Calculated properties

amorphous GaZnO_x (Ga/Zn = 2/1), O atom (bonded to 2 Ga and 1 Zn; 2.85 Å from the defect) at an O vacancy (charge 0; the missing O was bonded to 2 Ga and 1 Zn; nearest metals Ga at 1.4 Å, Ga at 1.6 Å, Zn at 2.4 Å, Ga at 3.1 Å and Ga at 3.3 Å); LAK on r2SCAN geometries (remark: such values missed their lab check; a learned potential made the glass); electric quadrupole coupling constant C_Q of the O-17 nucleus 4.74 MHz
amorphous InGaO_x (In/Ga = 2/1), O atom (bonded to 3 Ga; 3.86 Å from the defect) at interstitial H (charge +1; as a hydroxyl; nearest metals In at 2.5 Å, Ga at 2.6 Å, In at 2.6 Å, Ga at 2.8 Å and In at 2.8 Å); r2SCAN (remark: such values missed their lab check; a learned potential made the glass; the sign means little, as η is near 1); electric quadrupole coupling constant C_Q of the O-17 nucleus -2.34 MHz; quadrupole asymmetry parameter η 0.96
amorphous indium gallium zinc oxide with an atomic ratio of In:Ga:Zn = 10:1:1, O atom (bonded to 2 In and 1 Ga; 3.52 Å from the defect) at interstitial H (charge -1; as a hydroxyl; nearest metals In at 2.5 Å, In at 2.7 Å, In at 2.8 Å, Ga at 2.8 Å and Ga at 2.9 Å); HSE06 on r2SCAN geometries (remark: such values missed their lab check; a learned potential made the glass; it may ionize in a larger cell; metals trap two of the electrons, and in HSE06 such forms are almost never as stable as charge +1); electric quadrupole coupling constant C_Q of the O-17 nucleus 5.19 MHz
amorphous InZnO_x (In/Zn = 2/1), O atom (bonded to 4 In; 3.16 Å from the defect) at interstitial H (charge +1; as a hydroxyl; nearest metals Zn at 2.4 Å, In at 2.5 Å, Zn at 2.5 Å, In at 2.9 Å and Zn at 3.1 Å); r2SCAN (remark: such values missed their lab check; a learned potential made the glass); electric quadrupole coupling constant C_Q of the O-17 nucleus -1.69 MHz; quadrupole asymmetry parameter η 0.31
amorphous InGaO_x (In/Ga = 1/1), O atom (bonded to 1 In and 2 Ga at 1.81 to 2.14 Å), defect-free, quenched sample 5; HSE06 on r2SCAN geometries (remark: such values missed their lab check; a learned potential made the glass); electric quadrupole coupling constant C_Q of the O-17 nucleus 5.19 MHz
amorphous In$_2$O$_3$ (a-In$_2$O$_3$), O atom (bonded to 4 In; 3.62 Å from the defect) at interstitial H (charge -1; as a hydroxyl; nearest metals In at 2.6 Å, In at 2.7 Å, In at 2.8 Å, In at 2.8 Å and In at 2.9 Å); LAK on r2SCAN geometries (remark: such values missed their lab check; a learned potential made the glass; metals trap two of the electrons, and in HSE06 such forms are almost never as stable as charge +1; includes a lasting rearrangement of the glass); electric quadrupole coupling constant C_Q of the O-17 nucleus -1.59 MHz
amorphous GaZnO_x (Ga/Zn = 1/2), O atom (bonded to 1 Ga and 2 Zn; 3.13 Å from the defect) at interstitial H (charge -1; as H on metal; nearest metals Zn at 1.7 Å, Ga at 1.7 Å, Ga at 2.7 Å, Zn at 2.8 Å and Zn at 3.1 Å); HSE06 on r2SCAN geometries (remark: such values missed their lab check; a learned potential made the glass; usually not the lowest form at this charge); electric quadrupole coupling constant C_Q of the O-17 nucleus 5.57 MHz
amorphous indium gallium zinc oxide with an atomic ratio of In:Ga:Zn = 1:1:2, O atom (bonded to 1 In, 1 Ga and 1 Zn; 2.73 Å from the defect) at an O vacancy (charge 0; the missing O was bonded to 1 Ga and 3 Zn; nearest metals Ga at 1.4 Å, Zn at 1.7 Å, Zn at 1.7 Å, Zn at 2.3 Å and Zn at 3.3 Å); LAK on r2SCAN geometries (remark: such values missed their lab check; a learned potential made the glass); electric quadrupole coupling constant C_Q of the O-17 nucleus 4.07 MHz
amorphous InZnO_x (In/Zn = 1/2), O atom (bonded to 2 In and 2 Zn; 3.27 Å from the defect) at an O vacancy (charge +2; the missing O was bonded to 1 In and 3 Zn; nearest metals Zn at 2.0 Å, Zn at 2.1 Å, Zn at 2.5 Å, In at 2.8 Å and In at 2.9 Å); HSE06 on r2SCAN geometries (remark: such values missed their lab check; a learned potential made the glass; includes a lasting rearrangement of the glass); electric quadrupole coupling constant C_Q of the O-17 nucleus -2.00 MHz
amorphous InZnO_x (In/Zn = 5/1), O atom (neighbours In at 2.04 Å (which has 5 O), In at 2.12 Å (5 O), In at 2.27 Å (6 O), Zn at 2.35 Å (5 O); 2.58 Å from the defect) at an O vacancy (charge +2; the missing O was bonded to 3 In and 1 Zn; nearest metals Zn at 2.1 Å, In at 2.4 Å, In at 2.5 Å, In at 2.6 Å and In at 3.1 Å); r2SCAN (remark: such values missed their lab check; a learned potential made the glass); electric quadrupole coupling constant C_Q of the O-17 nucleus -3.80 MHz; quadrupole asymmetry parameter η 0.64
amorphous InZnO_x (In/Zn = 1/5), O atom (bonded to 4 Zn; 3.02 Å from the defect) at an O vacancy (charge 0; the missing O was bonded to 1 In and 3 Zn; nearest metals Zn at 1.7 Å, Zn at 1.9 Å, Zn at 2.0 Å, In at 2.6 Å and Zn at 3.1 Å); LAK on r2SCAN geometries (remark: such values missed their lab check; a learned potential made the glass; it may ionize in a larger cell); electric quadrupole coupling constant C_Q of the O-17 nucleus 2.67 MHz
amorphous GaZnO_x (Ga/Zn = 1/5), O atom (bonded to 4 Zn; to 5 Zn without the defect; 3.28 Å from the defect) at interstitial H (charge -1; as a hydroxyl; nearest metals Zn at 2.4 Å, Zn at 2.5 Å, Zn at 2.6 Å, Zn at 2.6 Å and Zn at 2.8 Å); r2SCAN (remark: such values missed their lab check; a learned potential made the glass; it may ionize in a larger cell; metals trap two of the electrons, and in HSE06 such forms are almost never as stable as charge +1; includes a lasting rearrangement of the glass); electric quadrupole coupling constant C_Q of the O-17 nucleus -2.41 MHz; quadrupole asymmetry parameter η 0.52
amorphous In-Ga oxide (In:Ga = 1:2), O atom (bonded to 1 In and 2 Ga; 2.86 Å from the defect) at interstitial H (charge -1; as H on metal; nearest metals Ga at 1.6 Å, Ga at 2.2 Å, Ga at 2.6 Å, In at 2.8 Å and Ga at 3.1 Å); HSE06 on r2SCAN geometries (remark: such values missed their lab check; a learned potential made the glass; usually not the lowest form at this charge); electric quadrupole coupling constant C_Q of the O-17 nucleus 4.36 MHz
amorphous indium gallium zinc oxide with an atomic ratio of In:Ga:Zn = 2:1:3, O atom (bonded to 2 In and 2 Zn; 3.83 Å from the defect) at an O vacancy holding one H (charge -1; as H on metal; the missing O was bonded to 2 In and 2 Zn; nearest metals Zn at 1.5 Å, In at 1.7 Å, Zn at 2.1 Å, In at 2.5 Å and In at 3.5 Å); r2SCAN (remark: such values missed their lab check; a learned potential made the glass; it may ionize in a larger cell; metals trap two of the electrons, and in HSE06 such forms are almost never as stable as charge +1); electric quadrupole coupling constant C_Q of the O-17 nucleus -2.25 MHz; quadrupole asymmetry parameter η 0.79
amorphous Ga2O3, O atom (bonded to 3 Ga; to 2 Ga without the defect; 2.69 Å from the defect) at an O vacancy holding two H (charge 0; as two H on metals; the missing O was bonded to 3 Ga; nearest metals Ga at 1.7 Å, Ga at 2.1 Å, Ga at 2.9 Å, Ga at 3.2 Å and Ga at 3.5 Å); LAK on r2SCAN geometries (remark: such values missed their lab check; a learned potential made the glass); electric quadrupole coupling constant C_Q of the O-17 nucleus 4.18 MHz
amorphous indium gallium zinc oxide with an atomic ratio of In:Ga:Zn = 1:2:1, O atom (bonded to 2 Ga and 1 Zn; 3.68 Å from the defect) at an O vacancy holding two H (charge +2; as one H on metal and a hydroxyl; the missing O was bonded to 1 In, 1 Ga and 1 Zn; nearest metals Zn at 1.9 Å, Ga at 2.1 Å, In at 2.9 Å, Ga at 3.3 Å and Ga at 3.3 Å); LAK on r2SCAN geometries (remark: such values missed their lab check; a learned potential made the glass); electric quadrupole coupling constant C_Q of the O-17 nucleus 5.12 MHz
amorphous indium gallium zinc oxide with an atomic ratio of In:Ga:Zn = 1:4:1, O atom (bonded to 2 Ga and 1 Zn; 2.71 Å from the defect) at an O vacancy holding one H (charge +1; as H on metal; the missing O was bonded to 3 Ga and 1 Zn; nearest metals Ga at 1.8 Å, Ga at 2.0 Å, Ga at 2.4 Å, Zn at 2.6 Å and Ga at 3.6 Å); r2SCAN (remark: such values missed their lab check; a learned potential made the glass); electric quadrupole coupling constant C_Q of the O-17 nucleus 4.95 MHz; quadrupole asymmetry parameter η 0.84
amorphous In-Zn oxide (In:Zn = 1:1), O atom (bonded to 1 In and 2 Zn; 2.63 Å from the defect) at an O vacancy with one H 2.2 Å away (charge -1; as H on metal; the missing O was bonded to 2 In and 1 Zn; the metals nearest to the vacant site are In at 1.6 Å, In at 1.8 Å, Zn at 2.3 Å, In at 3.2 Å and In at 3.3 Å); r2SCAN (remark: such values missed their lab check; a learned potential made the glass; the structure isn't a minimum in HSE06; it may ionize in a larger cell; metals trap two of the electrons, and in HSE06 such forms are almost never as stable as charge +1); electric quadrupole coupling constant C_Q of the O-17 nucleus 3.90 MHz; quadrupole asymmetry parameter η 0.25
amorphous In-Ga-Zn oxide (In:Ga:Zn = 2:1:2), O atom (bonded to 2 In and 1 Ga at 1.88 to 2.20 Å), defect-free, quenched sample 6; r2SCAN (remark: such values missed their lab check; a learned potential made the glass); electric quadrupole coupling constant C_Q of the O-17 nucleus 4.10 MHz; quadrupole asymmetry parameter η 0.59
amorphous In-Ga-Zn oxide (In:Ga:Zn = 3:2:1), O atom (neighbours Ga at 1.88 Å (which has 4 O), Ga at 2.01 Å (5 O), In at 2.13 Å (5 O), In at 2.45 Å (5 O); 3.39 Å from the defect) at an O vacancy (charge 0; the missing O was bonded to 1 In, 1 Ga and 2 Zn; nearest metals In at 1.7 Å, Zn at 1.9 Å, Zn at 2.2 Å, Ga at 2.6 Å and In at 3.6 Å); LAK on r2SCAN geometries (remark: such values missed their lab check; a learned potential made the glass; includes a lasting rearrangement of the glass; the sign means little, as η is near 1); electric quadrupole coupling constant C_Q of the O-17 nucleus 2.68 MHz; quadrupole asymmetry parameter η 0.87
amorphous GaZnO_x (Ga/Zn = 5/1), O atom (bonded to 3 Ga; 2.70 Å from the defect) at an O vacancy (charge 0; the missing O was bonded to 3 Ga; nearest metals Ga at 1.4 Å, Ga at 1.6 Å, Ga at 2.6 Å, Ga at 3.3 Å and Ga at 3.3 Å); HSE06 on r2SCAN geometries (remark: such values missed their lab check; a learned potential made the glass; includes a lasting rearrangement of the glass); electric quadrupole coupling constant C_Q of the O-17 nucleus 3.93 MHz
amorphous In-Ga-Zn oxide (In:Ga:Zn = 5:1:3), O atom (neighbours Ga at 1.83 Å (which has 4 O), In at 2.07 Å (6 O), In at 2.17 Å (4 O), In at 2.37 Å (6 O); 3.84 Å from the defect) at an O vacancy holding one H (charge -1; as H on metal; the missing O was bonded to 2 In and 2 Zn; nearest metals Zn at 1.7 Å, Zn at 2.0 Å, In at 2.3 Å, In at 2.4 Å and Ga at 3.5 Å); r2SCAN (remark: such values missed their lab check; a learned potential made the glass; it may ionize in a larger cell; metals trap two of the electrons, and in HSE06 such forms are almost never as stable as charge +1; the sign means little, as η is near 1); electric quadrupole coupling constant C_Q of the O-17 nucleus 3.13 MHz; quadrupole asymmetry parameter η 0.92
amorphous InGaO_x (In/Ga = 1/5), O atom (bonded to 3 Ga at 1.84 to 1.95 Å) (the higher in coupling of 2 such), defect-free, quenched sample 7; r2SCAN (remark: such values missed their lab check; a learned potential made the glass); electric quadrupole coupling constant C_Q of the O-17 nucleus 5.37 MHz; quadrupole asymmetry parameter η 0.20
amorphous indium gallium zinc oxide with an atomic ratio of In:Ga:Zn = 1:3:6, O atom (neighbours Ga at 1.83 Å (which has 4 O), Zn at 1.98 Å (4 O), Zn at 2.02 Å (4 O), Zn at 2.27 Å (4 O); 2.4 Å from the defect) at interstitial H (charge -1; as H on metal; nearest metals Zn at 1.7 Å, Zn at 1.8 Å, Zn at 1.9 Å, Zn at 2.4 Å and Ga at 3.1 Å); HSE06 on r2SCAN geometries (remark: such values missed their lab check; a learned potential made the glass; usually not the lowest form at this charge; includes a lasting rearrangement of the glass; the sign means little, as η is near 1); electric quadrupole coupling constant C_Q of the O-17 nucleus 3.34 MHz; quadrupole asymmetry parameter η 0.98